Computed values

Sc2BiTe (scandium bismuth telluride) (space group C2/m) by rev-vdW-DF2 -> density of states within about 0.4 eV of the Fermi level 0.613 states/eV per atom
Pd2Si3 (space group P63/mmc) by r2SCAN -> lattice constant a 3.861 Å, lattice constant c 12.19 Å, density 6.268 g/cm³, mean distance to the nearest neighbour 2.462 Å, shortest distance from Si to its first shell of neighbours 2.428 Å, longest distance from Si to its first shell of neighbours 2.643 Å
ordered AlAs0.5P0.25Sb0.25 (space group I-4) by AM05 -> theoretical smallest direct gap 1.060 eV
VMo6 intermetallic (space group R-3m) by HSE06 -> formation energy -0.08 eV/atom
ErFTe (space group P4/nmm) by HSE12s -> largest spin moment on one atom 2.543 μB
CaAgCuSi2 (space group I-4m2), at 3 GPa by HISS -> lowest optical phonon at the zone centre (negative if imaginary) 116.3 cm⁻¹
Na2SnO3 (sodium tin oxide) (space group C2/c) by r2SCAN+D3(BJ) -> formation energy -1.87 eV/atom [lab value: Na2SnO3 (phase not stated): formation enthalpy -1154 kJ/mol, or -1.993 eV/atom]
AsC2Ti3 (space group P63/mmc) by LDA (remark: doubtful: it includes the strain energy of another functional's geometry) -> formation energy -0.97 eV/atom
Al4GaN2P3 (space group I-4m2), -2.4% equibiaxial strain in (001) by r2SCAN (remark: without LO-TO splitting) -> highest zone-center phonon 642 cm-1
ordered Ga0.5Al0.5Sb (space group Pmm2) by r2SCAN -> volume 29.2 Å³/atom
TiNiPd2 (space group F222) by PET-OMat-S (machine-learned potential) -> volume 14.1 Å³/atom
YSc2In2N5 (yttrium scandium indium nitride) (space group C2/m) by HSE06 -> theoretical smallest direct gap 2.600 eV
Ge3PbSi (space group Imm2), +3% uniaxial deformation along [010], cell otherwise fixed by PBEsol -> density of states within about 0.2 eV of the Fermi level 0.123 states/eV per atom, energy relative to the unstrained cell 6.456 meV/atom, uniaxial stress, positive in tension 2.605 GPa
TaAlRu3 intermetallic (space group Cmcm) by LDA -> theoretical band gap 0.00 eV
HfNb intermetallic (space group Cmmm) by PBEsol -> theoretical band gap 0.00 eV [lab value: HfNb (phase not stated): band gap 0 eV (a metal, no gap)]
TiAlSi (space group P3212) by N12 -> density of states within about 0.2 eV of the Fermi level 0.840 states/eV per atom
HfSn3O8 (hafnium tin oxide) (space group C222) by HSE06+BSE -> refractive index at 589 nm with excitons 1.999
SrAg5In (space group I-4m2) by PBEsol -> lowest optical phonon at the zone centre (negative if imaginary) 63.74 cm⁻¹, resistivity from phonons at 300 K (in the basal plane) 13.59 μΩ cm, resistivity from phonons at 300 K (along c) 15.63 μΩ cm, electron-phonon coupling constant λ 0.301, electrons' mean free path at 300 K 12.46 nm
NiWO4 (nickel tungsten oxide) (space group P2/c), (001) in-plane biaxial strain of +2%, no out-of-plane cell relaxation by HSE06 (remark: not the ground state) -> mean distance to the nearest neighbour 1.875 Å, shortest distance from W to its first shell of neighbours 1.795 Å, longest distance from W to its first shell of neighbours 2.143 Å
zinc blende MgSe, -0.75% equibiaxial strain in (110) by PBEsol -> lowest optical phonon at the zone centre (negative if imaginary) 273.1 cm⁻¹, mean lattice thermal conductivity at 300 K 17.85 W/(m K), mean lattice thermal conductivity at 300 K with a single isotope of each element 19.07 W/(m K)
Pd7Zn intermetallic (space group Fm-3m), same cell size and shape as Au7Zn by PBEsol+SOC -> density of states within about 0.2 eV of the Fermi level 1.776 states/eV per atom
SrBaAl2 (space group Amm2) by PBEsol -> bulk modulus 26 GPa
MgHfAu2Si2 (magnesium hafnium gold silicide) (space group P-6m2) by r2SCAN -> formation energy -0.50 eV/atom
BiGaGe (space group R-3m) by LDA -> lowest optical phonon at the zone centre (negative if imaginary) 30.19 cm⁻¹